Simulation summary

Formula; Symmetry; System; Method; Result
wurtzite AlN; P6_3mc; [0001], [11-20] shear strain component = +3.38%; BEEF-vdW; "energy relative to the unstrained cell 4.368 meV/atom; shear stress 3.886 GPa"
L10 CoPt; P4/mmm; +1.2% uniaxial strain along [110]; MEAM (force field); "energy relative to the unstrained cell 0.873 meV/atom; uniaxial stress, positive in tension 1.754 GPa"
ordered AlP0.5Sb0.5; P-4m2; (110) plane strained biaxially by +1%; optPBE-vdW; "energy relative to the unstrained cell 1.494 meV/atom; mean in-plane stress, positive in tension 0.956 GPa"
rhombohedral perovskite KNbO3; -; under biaxial strain of +2.4% in the (11-20) plane, other dimensions fixed; DFT-r2SCAN; "energy relative to the unstrained cell 11.36 meV/atom; mean in-plane stress, positive in tension 5.762 GPa"